When SrV2O6(001) grown on trigonal GeO2(10-11) is calculated with r2SCAN+rVV10, the shortest interatomic distance across the interface is 1.77 Å.

We ran PBE0 on Sr-gehlenite (Al2Sr2SiO7) (#113) and found that its Eg (PBE0) is 6.74 eV. In the lab, Al2Sr2SiO7 (P-421m) shows an optical gap of 5.72 eV (tetragonal, powder, host absorption edge, undoped, diffuse reflectance).

We ran r2SCAN+rVV10 with HSE06 band edges on the ZnO(10-10)/Zn2SnO4(101) [spinel (111)] heterojunction and found that its VBM of ZnO relative to Zn2SnO4 is 0.767 eV and its CBM of ZnO relative to Zn2SnO4 is 0.473 eV.

We ran DFT-r2SCAN on the BeTe(110)/Ba interface and found that its interfacial energy is -2.77 J/m2.

We ran DFT-r2SCAN on Os on In2AsP(110) and found that its interfacial energy is 1.35 J/m2.

We ran r2SCAN+rVV10 on SrHBr(001) grown on Si(100) and found that its shortest interatomic distance across the interface is 2.60 Å and its interfacial dipole energy is -0.707 eV.

When F-43m InAs(110) on C2/m As2Te3(201) is calculated with r2SCAN+rVV10, the W_sep is 0.293 J/m2, the shortest interatomic distance across the interface is 3.03 Å and the interfacial dipole energy is 0.340 eV.

When lead tin oxide (PbSn3O8) (#10) is calculated with DFT-r2SCAN, the modulus of rigidity (G) is 84 GPa and the elastic modulus (E) is 219 GPa.

When WSeS on phosphorene is calculated with r2SCAN+rVV10 with HSE06 band edges (remark: this method failed a lab check: barrier for holes), the VBM of phosphorene relative to WSeS is 0.524 eV.

When HfB12(100) grown on MgS(100) is calculated with r2SCAN+rVV10 (remark: this method failed a lab check: work of separation), the W_sep is 1.07 J/m2.

When the MgBr2(0001)/KPrO2(0001) heterojunction is calculated with r2SCAN+rVV10 with HSE06 band edges (remark: 4f levels left out), the VBM of MgBr2 relative to KPrO2 is -4.88 eV and the CBM of MgBr2 relative to KPrO2 is -4.44 eV.

We ran r2SCAN+rVV10 with HSE06 band edges on Fm-3m TiN(100) on Fm-3m KF(100) (remark: this method failed a lab check: a barrier's change between two metals on one substrate) and found that its n-type SBH is 1.66 eV and its p-type SBH is 6.74 eV.